PBEsol on HSE06 geometries predicts that interstitial O next to interstitial O in α-quartz SiO2 (P3221) (charge -1, spin 1/2, about C1 symmetry, nucleus: Si with 4 O at 1.59 to 1.63 Å, 3.21 Å from the atom with the most spin) (remark: the isotropic part lacks core polarization) has an isotropic ²⁹Si hyperfine parameter A_iso of -0.01 MHz and a ²⁹Si anisotropic hyperfine parameter b (with A∥ = a + 2b) of -0.52 MHz.
LAK on r²SCAN geometries predicts that GaAs (F-43m) with Te on 6.25% of the As sites (1.4×10²¹ cm⁻³) (periodic array of neutral dopants, at the undoped r2SCAN lattice, no spin-orbit coupling) (remark: not checked against measurements) has a ratio of free-electron concentration to dopant concentration of 1.
r²SCAN+rVV10 with HSE06 band edges gives the point defect Ni_In in AlIn3As4 (P-43m, no. 215) (ordered alloy, at the chemical-potential limit that minimizes the defect formation energy, μ_Ni = -0.38 eV and μ_In = -0.47 eV referenced to the elements) (remark: not checked against measurements) a defect formation energy at the valence band maximum (q = 0) of 1.75 eV, a defect formation energy at the valence band maximum (q = -1) of 2.22 eV, a defect formation energy at the valence band maximum (q = -2) of 3.59 eV and an E_form (EF at midgap) of 1.70 eV.
PBEsol + Kubo-Greenwood gives scandium atoms randomly occupying aluminum lattice sites in ScAl2 (Fd-3m, no. 227) (concentration 9% on the aluminum sublattice, 5.9 per 100 sites overall, frozen ions, orientationally averaged) (remark: not checked against measurements) a residual resistivity ρ0 of 125 μΩ-cm and a ρ_res/c (c = defect concentration) of 21 μΩ cm per % of sites.
r²SCAN+rVV10 predicts that the band of the antisymmetric Hf-O stretch of OH bonded to two Hf (mixed with the skeletal bend at Hf bonded to N and six O; 4 modes per cell) on aminated monoclinic HfO2(001), with 3.8 bridging NH2 and 3.8 bridging OH per nm² (1.1 nm² cell) has an avg. bond length (stretching bonds) of 2.147 angstrom and a Cartesian spring constant between the bonded atoms along the internuclear axis of 4.7 eV/Å².
PBEsol + Kubo-Greenwood predicts that randomly placed interstitial C atoms in RhAl (Pm-3m) (11.8 per 100 lattice sites, atoms at rest, averaged over directions) (remark: not checked against measurements; a cell changed shape, which a film might not allow; not fully relaxed) has a residual resistivity ρ0 of 137 μΩ-cm and a ρ_res/c (c = defect concentration) of 12 μΩ cm per % of sites.
harmonic transition-state theory on r²SCAN+rVV10//rev-vdW-DF2 predicts that the surface reaction Co(cyclo[CCHCHCHCH])(CO)2_ads → Co(CO)2_ads + cyclo[CCHCHCHCH]_ads on Co(0001) (remark: the same calculation in rev-vdW-DF2 missed its lab check on barriers; its magnetic state may differ from rev-vdW-DF2's) has a log10 k_fwd (s⁻¹) at 200 °C of 3.6, a log10 k_fwd (s⁻¹) at 300 °C of 5.2, a log10 k_fwd (s⁻¹) at 400 °C of 6.3 and a log10 of the reverse rate constant in s⁻¹ at 300 °C, per site at unit coverages of 10.8.
r²SCAN ΔSCF predicts that the point defect Rh_Sn in rutile stannic oxide (P42/mnm, no. 136) (charge -1, atom: O with 2 Sn at 2.03 to 2.04 Å and 1 Rh at 2.05 Å, 2.1 Å from the defect) (remark: such values missed their lab check) has an O 1s core-electron binding energy shift (ΔCEBE) relative to the pristine lattice of -0.74 eV, an O 1s BE shift due to initial-state effects, relative to the perfect lattice of -0.55 eV and a final-state term of the O 1s CLS (referenced to the defect-free bulk) of -0.19 eV.
DFT (r2SCAN) predicts that the point defect Ga_Si in MoSi2 (molybdenum disilicide) (I4/mmm, no. 139) has an Ω_rel (supercell size: 225 sites) of 2.6 Å³, a d_min(defect–Si) of 2.59 angstrom and a Q_Bader(Ga), defect atom of 0.14 e.
PW6B95-D3(BJ)//ωB97X-D3(BJ) predicts that the gas-phase ligand exchange RhCl(CO)2 + AlI3 → RhI(CO)2 + AlClI2 (remark: not checked against measurements) has an enthalpy change from reactants to products at 298 K of -39.6 kJ mol⁻¹.
r²SCAN+rVV10 gives aminobenzene on an otherwise adsorbate-free Al(111) facet (molecularly adsorbed at 0.91 per nm²) a minimum N-Al distance between adsorbate N and surface Al of 2.20 angstrom, a largest Δd(C-N) on adsorption of 0.042 angstrom and a largest Δd(N-H) on adsorption of 0.010 angstrom.
RPBE//rev-vdW-DF2 predicts that MoO2Cl2 on Zn-precovered Mo(110) (14.3 Zn/nm²) (surface cell area 1.12 nm²) (remark: the same calculation in rev-vdW-DF2 missed its lab check on clean surfaces; it may split as it lands) has an adsorption energy relative to that on the clean surface (positive = destabilized) of 2.91 eV.
ωB97M-V//r²SCAN+rVV10 predicts that the reaction H* + H* → H2(g) (recombinative desorption) at two neighbouring atoms of a step's edge (Si-H and Si-H) on 4H-SiC(000-1) with bilayer steps and an adsorbed H layer (2.62 nm² surface cell) (remark: not checked against measurements) has a ΔE_rxn (adsorbed products, before desorption) of 3.59 eV.
DFT (r2SCAN) gives an O atom (bonded to 1 In, 1 Ga and 1 Zn; to 1 Ga and 3 Zn without the defect; 1.67 Å from the defect) at interstitial H (charge -1; as a hydroxyl; nearest metals Ga at 2.4 Å, Zn at 2.5 Å, Ga at 2.5 Å, Zn at 2.7 Å and Zn at 2.8 Å) in amorphous InGaZnO4 (cooled at 3 K/ps) (remark: such values missed their lab check; a learned potential made the glass; it may ionize in a larger cell; metals trap two of the electrons, and in HSE06 such forms are almost never as stable as charge +1; includes a lasting rearrangement of the glass) a ¹⁷O NMR quadrupolar coupling parameter C_Q of 3.76 MHz and an electric field gradient asymmetry parameter of 0.42.
PBEsol on r²SCAN+rVV10 geometries predicts that a shorted capacitor of wurtzite AlN (0001) between Ag(111) electrodes (8 cation planes thick, fcc Ag strained to fit the film, abrupt single-domain model) (remark: not checked against measurements; the electrode is strained by up to 5.3%; an electrode reconstructed) has an out-of-plane electric field Ez inside the film (negative if antiparallel to P) of -6.7 MV/cm.
r²SCAN+rVV10 gives non-polar orthorhombic (Pbcn) Hf0.5Zr0.5O2 with V on 6.25% of the cation sites and N on 3.12% of the anion sites (stress-free, one quasi-random Hf15Zr15V2O62N2 cell) an effective coordination of V atoms of 4.2, an average first-shell bond length of V of 1.832 angstrom, an effective coordination of Hf atoms of 5.8, an average first-shell bond length of Hf of 2.078 angstrom, an effective coordination of Zr atoms of 5.7 and an average first-shell bond length of Zr of 2.095 angstrom.
DFT (r2SCAN) gives a Zn atom (bonded to 4 O at 1.89 to 2.16 Å) in amorphous Ga-Zn oxide (Ga:Zn = 1:2) (defect-free, quenched sample 1) (remark: such values missed their lab check; a learned potential made the glass) a nuclear quadrupole coupling constant C_Q of ⁶⁷Zn of -16.6 MHz and an electric field gradient asymmetry parameter of 0.69.
HISS predicts that an O vacancy with added H and F near the interface of amorphous SiO2 on amorphous InGaZnO4 (model 2) (6.6 Å into the amorphous InGaZnO4 from interface 1) (remark: one site in one model; a nearby site is lower; a lower state of another sort isn't counted; a lower structure may be missing; not checked against measurements) has a reaction energy for passivation with H2 and F2 molecules as sources and sinks of atoms (negative if exothermic), EF at mid-gap of amorphous InGaZnO4 of -6.21 eV and a passivation reaction energy (negative if exothermic) from HF (Fermi level at mid-gap of amorphous InGaZnO4) of -3.17 eV.
PBEsol + Boltzmann transport with a constant mean free path gives PdSbTe (P213, no. 198) (cell and coordinates from the r²SCAN meta-GGA) (remark: not checked against measurements) a three-axis-averaged transverse orbital Δρ/ρ(0) at Bℓ = 100 T nm (ℓ the mean free path) of 1.4 %, a three-axis-averaged transverse orbital Δρ/ρ(0) at Bℓ = 1000 T nm (ℓ the mean free path) of 48 %, an orbital contribution to the longitudinal magnetoresistance at Bλ = 100 T nm, averaged over x, y and z of 0.83 % and an orbital contribution to the longitudinal magnetoresistance at Bλ = 1000 T nm, averaged over x, y and z of 31 %.
CCSD(T)//ωB97X-D3(BJ) gives the gas-phase silylation IrCl3 + Si2H6 → Ir(SiH3)Cl2 + SiH3Cl (remark: not checked against measurements; a large T1 diagnostic; strong spin-orbit coupling is left out) an enthalpy change from reactants to products at 298 K of -176.6 kJ mol⁻¹.
ωB97M-V//ωB97X-D3(BJ) gives gaseous MoCpF⁻ (anion of: (cyclopentadienyl)fluoromolybdenum) a ground-state 2S + 1 value of 2.
r²SCAN-D4//ωB97X-D3(BJ) gives gaseous RuF(NH2)⁺ (quartet, cation of: amidofluororuthenium) (remark: the doublet is spin-contaminated, so the true gap may differ much) a change in electronic energy from quartet to doublet of 0.42 eV.
scalar-relativistic r²SCAN gives an isolated pair of neutral Mg and Kr atoms (lowest electronic state found, positive if the Kr end is positive) an electric dipole moment at an internuclear distance of 3 Å of 1.71 D, an electric dipole moment at an internuclear distance of 3.25 Å of 1.12 D, an electric dipole moment at an internuclear distance of 3.5 Å of 0.71 D and an electric dipole moment at an internuclear distance of 3.75 Å of 0.43 D.
DFT (r2SCAN) gives Ir divacancy in Ir (Fm-3m) (remark: this method missed its lab check on diffusion in compounds, but not in pure metals) a formation energy of 3.27 eV.